First-principles data

| Formula | Space group | System | Method | Result |
|---|---|---|---|---|
| Ba4SrAu | P21/m, monoclinic | - | r2SCAN | unit-cell parameter a 7.111 Å; cell parameter along the b axis 8.751 Å; cell length c 10.66 Å; D_calc 4.255 g/cc; nearest-neighbor distance averaged over all atoms 3.446 Å; interaxial angle β in the conventional cell 101.1 deg |
| WAl3 | C2/m | Zr substituting for W (11-fold site), 25% Zr | r2SCAN | unit-cell parameter a 16.58 Å; cell parameter along the b axis 3.669 Å; cell length c 8.402 Å; average distance from the impurity site to the 11 nearest atoms 2.857 Å; change in average atomic volume 4.096 % |
| InMnVF6 | P312 | - | r2SCAN | unit-cell parameter a 5.489 Å; cell length c 5.723 Å |
| Mg5Pt6Al | Immm, orthorhombic | - | r2SCAN | unit-cell parameter a 4.176 Å; cell parameter along the b axis 6.980 Å; cell length c 12.52 Å |